orthorhombic strontium oxide SrO₂ (Cmcm), uniaxially strained by +1.5% along [001]
functional: GGA-PBEsol
E_strain: 1.725 meV/atom
stress along the uniaxial loading direction (positive for tension): 2.119 GPa

monoclinic magnesium bismuth fluoride MgBi₂F₈ (C2/m)
functional: r2SCAN+D3(BJ)
mean atomic volume: 14.1 Å³/atom

orthorhombic SrSbO₂Cl (Cmcm)
functional: r²SCAN
conduction-band effective mass: 0.73 m0

hexagonal cobalt selenide CoSe (P6₃/mmc)
functional: r²SCAN
remark: doubtful
average electron speed at the Fermi level: 3.303 10⁵ m/s

tetragonal LaCdAsO (P4/nmm)
functional: r²SCAN
conduction-band effective mass: 0.23 m0

ZrTiAu (Imma), on the lattice of ZrTiIr
functional: LDA
DOS within ~0.2 eV of E_F: 1.368 states/eV per atom

orthorhombic Sn₄N₄At₃Br (Fmm2)
functional: r2SCAN+D3(BJ)
remark: without LO-TO splitting
highest-frequency Γ mode without LO–TO splitting: 739 cm-1

rhombohedral indium bismuth selenide In₂BiSe (R3̄m)
functional: HSE
remark: without LO-TO splitting
highest-frequency Γ mode without LO–TO splitting: 113 cm-1

tetragonal beryllium copper gallium selenide Be₂CuGaSe₄ (I4̄2m)
functional: PBEsol+D3(BJ)
lowest zone-center optical phonon frequency (negative if imaginary): 90.46 cm-1

tetragonal ordered In₀.₄Al₀.₆As (I4̄m2)
functional: r²SCAN
Debye temperature from elastic constants: 326.0 K

monoclinic ordered Ba₁.₅Sr₀.₅ZnBiSb (Pm)
functional: r²SCAN
ρ: 5.899 g/cm^3
average nearest-neighbor distance ⟨d_NN⟩: 3.025 Å
cell length a: 8.582 Å
unit-cell edge length b: 4.693 Å
unit-cell parameter c: 9.029 Å
conventional unit cell angle β: 90.45 deg

tetragonal Ca-Nb-Ir compound CaNb₂Ir₂ (I4/mmm)
functional: GGA-PBEsol
remark: without LO-TO splitting
highest-frequency Γ mode without LO–TO splitting: 257 cm-1

tetragonal Zr-Ir-Zn compound ZrIr₂Zn (P4/mmm), +1.5% biaxial (110) strain at constant perpendicular cell length
functional: HSE
DOS within ~0.2 eV of E_F: 0.174 states/eV per atom
average electron speed at the Fermi level: 5.499 10⁵ m/s
E_strain: 11.08 meV/atom
average in-plane stress (tensile positive): 7.306 GPa

cubic ordered SrBr₀.₂₅Cl₁.₇₅ (P4̄3m)
functional: PBEsol+D3(BJ)
remark: doubtful: it includes the strain energy of another functional's geometry
mixing energy relative to SrCl₂ and SrBr₂ in the Fm3̄m structure: 6.718 meV/atom

monoclinic KZrNO₅ (C2/c)
functional: GGA-PBEsol
lowest zone-center optical phonon frequency (negative if imaginary): -197.6 cm-1
direction-averaged optical dielectric constant: 4.065
zero-frequency electronic refractive index (directional average): 2.016

orthorhombic ordered CsCuS₀.₅Se₀.₅ (Amm2)
functional: r²SCAN
remark: without LO-TO splitting
highest-frequency Γ mode without LO–TO splitting: 402 cm-1

orthorhombic GeSe (Cmcm)
functional: HSE
remark: doubtful: it includes the strain energy of another functional's geometry
formation energy per atom: -0.22 eV per atom
experiment: GeSe (Pnma): formation enthalpy = -50.3 kJ/mol (298.15 K, fluorine combustion calorimetry)

trigonal TlGeSbI₆ (P312)
functional: DD-r2SCANH
calculated bandgap: 2.47 eV

rhombohedral HfSn₃S₆Se₂ (R3̄m)
functional: GGA-PBEsol
remark: without LO-TO splitting
highest-frequency Γ mode without LO–TO splitting: 323 cm-1

monoclinic tin lead germanide SnPb₃Ge₈ (Cm)
functional: HSE
mean atomic volume: 27.9 Å³/atom

tetragonal calcium lead telluride Ca₄PbTe₅ (I4/mmm)
functional: PET-OMAD-S (machine-learned potential)
formation energy per atom: -1.39 eV per atom

rhombohedral InGa₃BSb₅ (R3m)
functional: MACE-MPA-0 (machine-learned potential)
lowest zone-center optical phonon frequency (negative if imaginary): 28.99 cm-1

AgPbF6 (P-1)
functional: r²SCAN
remark: doubtful: it relaxed to a cell whose proportions differ from the given one's by over 8%
calculated bandgap: 0.00 eV

tetragonal Ru-Ni-Ag-Al compound RuNiAgAl₂ (I4mm), +2.25% biaxial (001) strain at constant perpendicular cell length
functional: r²SCAN
average nearest-neighbor distance ⟨d_NN⟩: 2.577 Å
distance from ruthenium to the closest atom in its first coordination shell: 2.541 Å
longest Ru bond length in the first coordination shell: 3.120 Å